Simulation summary

GGA-PBEsol gives Y2C3N6 in R-3c (+2.4% (0001) biaxial strain) an energy relative to the unstrained structure of 4.960 meV per atom and an average in-plane normal stress (+ tensile, − compressive) of 2.221 GPa.
r²SCAN predicts that In3AlGaPAs4 in C2 (-4.5% equibiaxial strain in (100), other strain components zero) has an energy relative to the unstrained structure of 53.75 meV per atom and an average in-plane normal stress (+ tensile, − compressive) of -8.209 GPa.
r²SCAN predicts that NiGe2 in Cmce (-2% biaxial strain in the (010) plane) (remark: doubtful) has an energy relative to the unstrained structure of 8.862 meV per atom.
GGA-PBEsol gives AgAlS2 in P3m1 (+1% uniaxial strain along [11-20]) an energy relative to the unstrained structure of 0.565 meV per atom and a longitudinal stress in uniaxial tension (+) or compression (−) of 1.026 GPa.
PET-OMat-S (machine-learned potential) predicts that Ga2Al2N3P in Cm (-2% strain applied along the [001] axis) has an energy relative to the unstrained structure of 3.154 meV per atom and a longitudinal stress in uniaxial tension (+) or compression (−) of -3.794 GPa.
PET-OMAD-S+D3(BJ) (machine-learned potential) predicts that Na2O (sodium oxide) in Fd-3m (+2% equibiaxial strain in (111), other strain components zero) has an energy relative to the unstrained structure of 3.591 meV per atom and an average in-plane normal stress (+ tensile, − compressive) of 0.679 GPa.
MACE-MPA-0 (machine-learned potential) gives AgBC4N4 (silver tetracyanoborate) in P-43m (+1.6% strain applied along the [001] axis) an energy relative to the unstrained structure of 0.120 meV per atom and a longitudinal stress in uniaxial tension (+) or compression (−) of 0.109 GPa.
PBEsol+D3 predicts that SbS in P-3m1 (+0.5% (0001) biaxial strain) (remark: doubtful: it relaxed to a cell whose proportions differ from the given one's by over 8%) has an energy relative to the unstrained structure of 0.368 meV per atom and an average in-plane normal stress (+ tensile, − compressive) of 0.468 GPa.
WC predicts that InCuAl2O4 in P-6m2 (-2.25% strain applied along the [11-20] axis) has an energy relative to the unstrained structure of 5.186 meV per atom and a longitudinal stress in uniaxial tension (+) or compression (−) of -6.977 GPa.
PET-OMat-S (machine-learned potential) gives TaVNi6 in Pmm2 (+3.6% biaxial strain in the (010) plane, other dimensions held) an energy relative to the unstrained structure of 43.02 meV per atom and an average in-plane normal stress (+ tensile, − compressive) of 15.06 GPa.
PET-OMat-S (machine-learned potential) gives Na2SeO4 in Cmcm (+0.75% uniaxial strain along [010]) an energy relative to the unstrained structure of 0.164 meV per atom and a longitudinal stress in uniaxial tension (+) or compression (−) of 0.464 GPa.
HSE gives Sr2Pd3CuBi4 in P-4m2 (-2.4% uniaxial strain along [100]) (remark: doubtful) an energy relative to the unstrained structure of 0.730 meV per atom.
r²SCAN gives Zr5Al3 in I4/mcm (-2.25% uniaxial strain along [001], other dimensions held) an energy relative to the unstrained structure of 6.205 meV per atom and a longitudinal stress in uniaxial tension (+) or compression (−) of -4.275 GPa.
PET-OMAD-S (machine-learned potential) predicts that güggenite (MgCu2O3) (+0.5% strain applied along the [100] axis) has an energy relative to the unstrained structure of 0.180 meV per atom and a longitudinal stress in uniaxial tension (+) or compression (−) of 1.177 GPa.
PET-OMat-S (machine-learned potential) gives Mn3Ge in Pm-3m (ε = +3% along [001], all other strain components zero) an energy relative to the unstrained structure of 7.722 meV per atom and a longitudinal stress in uniaxial tension (+) or compression (−) of 6.941 GPa.
PET-OMAD-S (machine-learned potential) gives Pb4SSe2Te in C2/m (+1.5% (001) biaxial strain) an energy relative to the unstrained structure of 3.080 meV per atom and an average in-plane normal stress (+ tensile, − compressive) of 1.054 GPa.
EAM (force field) predicts that Co3Ni7 in Amm2 (ε = +2% along [100], all other strain components zero) has an energy relative to the unstrained structure of 5.209 meV per atom and a longitudinal stress in uniaxial tension (+) or compression (−) of 7.613 GPa.
GGA-PBEsol gives La2YScO6 in P-6m2 (ε = -3% along [0001], all other strain components zero) an energy relative to the unstrained structure of 19.32 meV per atom and a longitudinal stress in uniaxial tension (+) or compression (−) of -10.67 GPa.
rev-vdW-DF2 gives Sn2HfF8 in C2/m (-1.5% (001) biaxial strain) an energy relative to the unstrained structure of 1.574 meV per atom and an average in-plane normal stress (+ tensile, − compressive) of -0.818 GPa.
EAM (force field) gives σ-Ta2Al in P42/mnm (-1.2% biaxial strain in the (001) plane) an energy relative to the unstrained structure of 4.344 meV per atom and an average in-plane normal stress (+ tensile, − compressive) of -3.242 GPa.
GGA-PBEsol predicts that Hg5STe4 in Imm2 (+3% (010) biaxial strain) has an energy relative to the unstrained structure of 12.48 meV per atom and an average in-plane normal stress (+ tensile, − compressive) of 2.010 GPa.
r²SCAN predicts that Co4PtAl5 in P4/mmm (+1.6% equibiaxial strain in (001), other strain components zero) (remark: doubtful) has an energy relative to the unstrained structure of 8.235 meV per atom.
GGA-PBEsol gives Sn2Pb3Si3 in Amm2 (+1.5% equibiaxial strain in (001), other strain components zero) an energy relative to the unstrained structure of 4.126 meV per atom and an average in-plane normal stress (+ tensile, − compressive) of 1.397 GPa.
PET-OMAD-S (machine-learned potential) gives TaNbN in Cm (+1.5% (001) biaxial strain) an energy relative to the unstrained structure of 6.257 meV per atom and an average in-plane normal stress (+ tensile, − compressive) of 5.023 GPa.